Calculated properties

harmonic transition-state theory on r2SCAN+rVV10//rev-vdW-DF2 run on reaction Rh(cod)(Cp)* → Rh(Cp)* + cod* on Rh(111) precovered with 3.8 NH per nm², 1.57 nm² cell, cod: 1,5-cyclooctadiene (remark: the same calculation in rev-vdW-DF2 missed its lab check on clean surfaces' barriers; the energy of spin polarization is rev-vdW-DF2's; DFT didn't follow the whole path; the slab's lower magnetic state isn't used; may be too fast, as any rise to the separated fragments isn't counted) finished: log10 of the forward rate constant in s⁻¹ (200 °C) = -4.4, log10 of the forward rate constant in s⁻¹ (300 °C) = -1.2, log10 of the forward rate constant in s⁻¹ (400 °C) = 1.0, log10 of the reaction probability per collision from the gas (300 °C, if the layer doesn't block it) = -8.6
harmonic transition-state theory on rev-vdW-DF2 run on Langmuir–Hinshelwood step MoO2I2* + Si(CH3)3* → MoO2I* + SiI(CH3)3* on Mo(110) (remark: this method missed its lab check on barriers) finished: log10 of the forward rate constant in s⁻¹ (200 °C, per site at unit coverages) = -10.6, log10 of the forward rate constant in s⁻¹ (300 °C, per site at unit coverages) = -6.3, log10 of the forward rate constant in s⁻¹ (400 °C, per site at unit coverages) = -3.2
harmonic transition-state theory on rev-vdW-DF2 run on ring opening of adsorbed cyclo[SiSiSi] to adsorbed SiSiSi on Ru(10-15) (remark: this method missed its lab check on barriers; an adsorbate's atoms are at most weakly bonded to each other) finished: log10 of the forward rate constant in s⁻¹ (200 °C) = 2.5, log10 of the forward rate constant in s⁻¹ (300 °C) = 4.3, log10 of the forward rate constant in s⁻¹ (400 °C) = 5.6, log10 of the backward rate constant in s⁻¹ (300 °C) = -3.5
harmonic transition-state theory on r2SCAN+rVV10//rev-vdW-DF2 run on reaction CHOH* → CH* + OH* on Ir(111) precovered with 7.8 CH per nm², 1.03 nm² of surface per periodic cell (remark: the same calculation in rev-vdW-DF2 missed its lab check on clean surfaces' barriers) finished: log10 of the forward rate constant in s⁻¹ (200 °C) = 5.7, log10 of the forward rate constant in s⁻¹ (300 °C) = 6.9, log10 of the forward rate constant in s⁻¹ (400 °C) = 7.8, log10 of the backward rate constant in s⁻¹ (300 °C, per site at unit coverages) = 5.6
harmonic transition-state theory on RPBE//rev-vdW-DF2 run on reaction Sc(N(CH3)2)2* → Sc(CH3NCH2)(N(CH3)2)* + H* on Al/Sc-terminated Al3Sc(111) finished: log10 of the forward rate constant in s⁻¹ (200 °C) = 4.5, log10 of the forward rate constant in s⁻¹ (300 °C) = 6.0, log10 of the forward rate constant in s⁻¹ (400 °C) = 7.1, log10 of the backward rate constant in s⁻¹ (300 °C, per site at unit coverages) = 6.5
harmonic transition-state theory on optB88-vdW//rev-vdW-DF2 run on the reaction SiHBr* → SiBr* + H* on W(110) (remark: the same calculation in rev-vdW-DF2 missed its lab check on barriers) finished: log10 of the forward rate constant in s⁻¹ (200 °C) = 13.0, log10 of the forward rate constant in s⁻¹ (300 °C) = 13.0, log10 of the forward rate constant in s⁻¹ (400 °C) = 13.0, log10 of the backward rate constant in s⁻¹ (300 °C, per site at unit coverages) = 9.0
harmonic transition-state theory on rev-vdW-DF2 run on the reaction RhH(PF3)3* → RhH(PF3)2* + PF3* on Al/Rh-terminated RhAl(110) (remark: this method missed its lab check on barriers) finished: log10 of the forward rate constant in s⁻¹ (200 °C) = 5.0, log10 of the forward rate constant in s⁻¹ (300 °C) = 6.5, log10 of the forward rate constant in s⁻¹ (400 °C) = 7.5, log10 of the backward rate constant in s⁻¹ (300 °C, per site at unit coverages) = 0.4
harmonic transition-state theory on optB88-vdW//rev-vdW-DF2 run on SiBr3I* → SiBr2I* + Br* on the Si-terminated (10-11) surface of hexagonal MoSi2 (remark: the same calculation in rev-vdW-DF2 missed its lab check on barriers; the surface itself rearranges) finished: log10 of the forward rate constant in s⁻¹ (200 °C) = 7.7, log10 of the forward rate constant in s⁻¹ (300 °C) = 8.6, log10 of the forward rate constant in s⁻¹ (400 °C) = 9.3, log10 of the backward rate constant in s⁻¹ (300 °C, per site at unit coverages) = -2.1, log10 of the reaction probability per collision from the gas (300 °C) = -2.7
harmonic transition-state theory on r2SCAN+rVV10//rev-vdW-DF2 run on splitting of surface-bound Mo(NH)(CO) into surface-bound MoN(CO) and one hydrogen adatom on the (001) face of beta-Mo2N terminated by molybdenum and nitrogen (remark: the same calculation in rev-vdW-DF2 missed its lab check on barriers) finished: log10 of the forward rate constant in s⁻¹ (200 °C) = 0.6, log10 of the forward rate constant in s⁻¹ (300 °C) = 2.8, log10 of the forward rate constant in s⁻¹ (400 °C) = 4.4, log10 of the backward rate constant in s⁻¹ (300 °C, per site at unit coverages) = 4.3
harmonic transition-state theory on RPBE//rev-vdW-DF2 run on SiClI3* → SiI3* + Cl* on the Si-terminated C54-TiSi2(111) surface (remark: only an estimate, as no saddle converged; the reactant is unbound in this method, so this means little) finished: log10 of the forward rate constant in s⁻¹ (200 °C) = 7.9, log10 of the forward rate constant in s⁻¹ (300 °C) = 8.7, log10 of the forward rate constant in s⁻¹ (400 °C) = 9.2